| crystal | space group | method | result |
|---|---|---|---|
| Hg<sub>3</sub>Se<sub>2</sub>Br<sub>2</sub> | No. 12 | r2SCAN+rVV10 | K/μ 2.98; longitudinal wave speed c<sub>L</sub> 2.22 km s⁻¹; shear wave velocity 1.07 km s⁻¹; average speed of sound 1.20 km s⁻¹; Debye temperature θ<sub>D</sub> 117 K; κ<sub>ph</sub>,min 0.26 W/m·K |
| CaAu<sub>2</sub>GaAl | No. 129 | r²SCAN | plasma frequency ω<sub>p</sub> 5.30 eV; v<sub>F</sub>,rms 7.64 ×10⁵ m/s; ρ<sub>0λ</sub> product 13.8 ×10⁻¹⁶ Ω m²; smallest intraband plasma frequency 2.68 eV; ω<sub>p</sub>,max 6.21 eV; resistivity–mean free path product along the best axis 10.1 ×10⁻¹⁶ Ω m² |
| C<sub>3</sub>H<sub>6</sub>NO<sub>5</sub>PZn | No. 14 | r2SCAN+rVV10 | N-site V<sub>zz</sub> 2.58 ×10²¹ V/m²; EFG asymmetry parameter η at the N site 0.20; abs(C<sub>Q</sub>) for N 1.27 MHz; highest N NQR frequency 1.02 MHz; Zn-site V<sub>zz</sub> -2.33 ×10²¹ V/m²; EFG asymmetry parameter η at the Zn site 0.54 |
| RbTl<sub>2</sub>Zn<sub>2</sub>F<sub>7</sub> | No. 139 | r2SCAN shifted to the HSE06 gap | photon energy at which the direct absorption coefficient reaches 1 μm⁻¹ 5.17 eV; computed optical absorption onset relative to E<sub>g</sub> 0.01 eV; photon energy at which the direct absorption coefficient reaches 10 μm⁻¹ 5.19 eV; absorption coefficient at 589 nm from direct transitions 0.00 per μm; ideal solar cell efficiency for a 0.5 μm thick absorber with direct absorption only 0.0 % |
| Bi<sub>5</sub>Ir<sub>2</sub>O<sub>12</sub> | No. 12 | HSE06 | computed lowest direct bandgap 0.37 eV |
| CrON | No. 12 | r²SCAN | average spin moment per Cr atom including induced moments 2 Bohr magnetons |
| Ba<sub>2</sub>ScZrO<sub>6</sub> | No. 225 | HSE06 | maximum absolute local magnetic moment on O (atomic-sphere integration) 0.19 Bohr magnetons |
| MnScGaS<sub>4</sub> | No. 62 | r²SCAN | K/μ 2.05; longitudinal wave speed c<sub>L</sub> 5.86 km s⁻¹; shear wave velocity 3.18 km s⁻¹; average speed of sound 3.55 km s⁻¹; Debye temperature θ<sub>D</sub> 386 K; κ<sub>ph</sub>,min 0.90 W/m·K |